First-principles data

Compound & Symmetry & System & experiment & Method & Remark & Result \\
\hline
PtCo$_3$Fe & P2$_1$/m & - & - & PBEsol & - & net magnetic moment 1.57 μB per atom \\
In$_4$CoFe$_3$Ti$_8$ & P1 & - & - & PET-OMat-S (machine-learned potential) & - & bulk modulus 98 GPa \\
Fe$_8$Ta$_3$Mg & P3m1 & - & - & r²SCAN & - & lattice constant a 4.853 Å; lattice constant c 7.906 Å \\
Hf6CoP2 & P31m & Ta substituting for Hf (14-fold site), 1 in 18 & - & GAM & - & density of states within about 0.4 eV of the Fermi level 0.623 states/eV per atom \\
monoclinic Y2O3 & C2/m & Ta substituting for Y (site 2 of 3), 1 in 18 & - & PBEsol & doubtful & largest spin moment on one atom 0.595 μB \\
TiCoAl4 & Amm2 & - & - & EAM (force field) & without LO-TO splitting & highest zone-center phonon frequency 309 cm⁻¹ \\
W$_{14}$TiHf & Cmmm & neutral vacant W site (Va$_{W}$) (site 6 of 6), 32-atom cell, from the pure elements & - & MACE-MPA-0 (machine-learned potential) & - & formation energy 3.24 eV \\
Sr2AsI & - & (11-20) film, about 9 Å thick (on the ordered crystal's own axes), with N for the outermost As & - & PBEsol & - & electron affinity 1.69 eV \\
BeLa3CrS7 & P63 & neutral O interstitial, 24-atom cell & - & HSE06 & not the ground state & calculated widest gap near the Fermi level 2.138 eV; calculated gap between filled and empty levels 2.138 eV; net spin moment of the cell 6 μB; largest spin moment on one atom 2.946 μB \\
PdCo$_7$ & P$\bar{6}$m2 & neutral vacant Co site (Va$_{Co}$) (site 1 of 3), 24-atom cell & - & r²SCAN+rVV10 & - & density of states within about 0.4 eV of the Fermi level 0.809 states/eV per atom; spin polarisation near the Fermi level -68.76 %; net spin moment of the cell 38.01 μB; largest spin moment on one atom 2.010 μB \\
Cu$_2$NiCo$_5$ & Pmm2 & neutral vacant Co site (Va$_{Co}$) (next to 8 Co and 4 Cu), 32-atom cell & - & r²SCAN & - & mean outward shift of the defect site's first shell of neighbours -0.022 Å; largest shift of a host atom 0.055 Å \\
Ga2Al2NP3 & R3m & - & - & r²SCAN & - & lattice constant a 3.682 Å; lattice constant c 36.16 Å; density 3.525 g/cm³; mean distance to the nearest neighbour 2.182 Å; shortest distance between two atoms 1.890 Å \\
Ga$_3$Sc$_9$O$_2$ & P$\bar{3}$m1 & neutral vacant Sc site (Va$_{Sc}$) (13-fold site), 28-atom cell, from the pure elements & - & r²SCAN+SOC & doubtful: it includes the strain energy of another functional's geometry & formation energy 0.98 eV \\
AgErTe$_2$ & P$\bar{4}$2$_1$m & - & density 7.6 g/cm³ (tetragonal, AgGdTe2 type, single crystal, X-ray) & PBEsol & - & lattice constant a 6.910 Å; density 7.789 g/cm³; mean distance to the nearest neighbour 2.872 Å; shortest distance between two atoms 2.839 Å \\
Ni$_8$N & Fm$\bar{3}$m & (111) slab, 16.4 Å film & - & r²SCAN+rVV10 & - & density of states within about 0.2 eV of the Fermi level 1.178 states/eV per atom; spin polarisation near the Fermi level -51.15 %; largest spin moment on one atom 1.005 μB \\
Pd$_2$Nb$_3$ & I4/mmm & (101) slab, 11.0 Å film & - & r²SCAN+SOC & doubtful: it includes the strain energy of another functional's geometry & surface energy 2.41 J/m² \\
Co$_2$Mo$_2$W & I4mm & (110) slab, 4.4 Å film & - & HSE12 & - & net magnetic moment 0.48 μB per atom \\
Zn$_6$Ir$_2$Mg & - & film, in (11$\bar{2}$0) orientation,, about 7 Å thick ({10-10} on the underlying hexagonal axes), with Ag for the outermost Zn & - & HISS+SOC & - & calculated band gap 0.00 eV \\
GaSc$_3$ & - & film, in (10$\bar{1}$0) orientation,, about 11 Å thick, with Fe for the outermost Sc & - & HSE12s & - & work function 3.95 eV \\
LiTlCl4 & C2/m & sheet, 2 layers & - & HSE06+D3 & doubtful & hole mass (harmonic mean over directions) 1.506 m_e \\
Ga$_2$CdSiO$_6$ & P$\bar{3}$m1 & neutral Si-on-Ga antisite defect (Si$_{Ga}$), 40-atom cell, from the pure elements & - & PBEsol & doubtful & formation energy -1.55 eV \\
Y2TiNbGe2 & P-4m2 & neutral Nb-on-Y antisite, 24-atom cell, from the pure elements & - & PBEsol & - & formation energy 1.22 eV \\
Zn$_6$HfSc$_2$ & P6/mmm & (10$\bar{1}$0) slab, 19.3 Å film & - & MS-PBEl & doubtful: it includes the strain energy of another functional's geometry & surface energy 1.56 J/m² \\
W$_4$SrO$_{12}$ & Im$\bar{3}$m & neutral C interstitial defect (C$_{i}$), 34-atom cell & - & r²SCAN & doubtful: the cell's symmetry or starting geometry may have kept it from a lower structure & density of states within about 0.4 eV of the Fermi level 0.355 states/eV per atom \\